* BaKS3Y [C2/m]: r2SCAN crystal density 3.55 g/cm³, energy relative to competing phases 44 meV atom⁻¹, energy of cohesion 4.87 eV atom⁻¹
* Co3Ge2Mn3P [P-62m]: phonons alone in PBEsol, with the spins held in order, at 300 K resistivity due to electron-phonon scattering at 300 K 46.69 uOhm cm, phonon-limited electron MFP at 300 K 10.0 nm
* ordered Sr0.5Ca0.5AgAs [P-3m1], (0001) slab: r2SCAN+rVV10 γ_surf 1.03 J/m^2
* Al7GeSc3Zn [Cmcm]: r2SCAN modulus of rigidity (G) 59 GPa, Young's modulus E 146 GPa
* Ga4O12Zr3 [C2/m], (201) slab: r2SCAN γ_surf 0.99 J/m^2
* Cs2NaNi3RhTe6 [R-3m], temperature: 300, bands: hse06, carriers: holes, doping: 19: r2SCAN's bands fitted to HSE06's (without spin-orbit coupling) input band gap at the HSE06 level 1.05 eV
* Be6Si5O12 [I-43m]: PBEsol modulus of rigidity (G) 93 GPa, Young's modulus E 236 GPa
* Cs4O9Te3 [C2], (10-1) slab: r2SCAN ionization potential (IP) 5.30 eV